With LDA, we obtain for ZrGe2C3 in Imm2 (on the lattice of ZrSi2C3) a theoretical minimum direct band gap of 0.582 eV.

Experimentally, unstrained CuAlS2 (chalcopyrite, I-42d) has a band gap of 3.5 eV (298 K). Calculations on copper aluminum disulfide in P63/mmc (+2.4% uniaxial strain along [11-20], other dimensions held) with vdW-DF-C09 yield a theoretical minimum direct band gap of 1.637 eV.

Calculations on CdSc2SiN4 in I-42m (at 10 GPa) with HSE06 yield a theoretical minimum direct band gap of 4.202 eV.

Calculations on In2Ga2PAs3 in R3m (at 1 GPa) with HSE06 yield a theoretical minimum direct band gap of 0.656 eV.

Calculations on MgCa2F6 in P-31m with rMS-RPBEl yield a theoretical minimum direct band gap of 7.387 eV.

With Hartree-Fock, we obtain for Ga2Al5As2Sb5 in R3m (+2.4% uniaxial strain along [0001]) a theoretical minimum direct band gap of 6.061 eV.

In the lab, unstrained SnO2 (rutile, P42/mnm) shows a band gap of 3.59 eV (direct forbidden). Calculations on tin dioxide in Pa-3 (on the lattice of PbO2) with LDA (remark: doubtful: the gap is so narrow that the bands may be crossed or inverted) yield a theoretical minimum direct band gap of 0.155 eV.

Calculations on rubidium hexafluorotantalate in Fm-3m (+1% uniaxial strain along [001]) with optB88-vdW yield a theoretical minimum direct band gap of 6.634 eV.

With HSE06, we obtain for Mg5HgO6 in P-3m1 a theoretical minimum direct band gap of 2.697 eV.

With TASK, we obtain for SnSi7 in I-42m a theoretical minimum direct band gap of 1.097 eV.

Calculations on Ca4NBiTe in Cmcm with HSE06 yield a theoretical minimum direct band gap of 1.730 eV.

Calculations on KLaHgBr6 in P312 (at 1 GPa) with HSEsol yield a theoretical minimum direct band gap of 3.401 eV.